BaMnO₄ (barium manganate) [P2₁2₁2₁], double counting: following, kelvin: 600
functional: PBEsol+DMFT at 600 K
magnetic-ion contribution to the states at the poorer edge of that gap: 0.0 %

KBaMnFe3O7 [P63]
functional: r2SCAN+U
mean atomic volume: 12.9 Å3/atom

Ra₂UZrO₆ [Fm3̄m]
functional: r2SCAN+U
formation energy from the elements: -3.49 eV/atom

CdSiP₂ (cadmium silicon phosphide) [I4̄2d]
functional: r2SCANh
calculated min. direct gap: 2.07 eV
mass density: 3.97 g/cc
E_hull (compound itself excluded from the hull): -128 meV atom⁻¹
lab value: smallest direct gap = 2.65 eV (298 K), density = 4 g/cm³ (chalcopyrite)

Ba₃La₂Cu₄O₁₀ [I4mm]
functional: r2SCAN
net magnetization: 0.00 Bohr magnetons per atom

NaV₂F₆ [C2/m]
functional: PBE+U
mean atomic volume: 13.7 Å3/atom

LaAgO₂ [Pnnm]
functional: r2SCANh
calculated min. direct gap: 3.30 eV
mass density: 7.04 g/cc
E_hull (compound itself excluded from the hull): 128 meV atom⁻¹

Cs₂LiVF₆ [I4/mmm]
functional: HSE06
calculated band gap Eg: 3.56 eV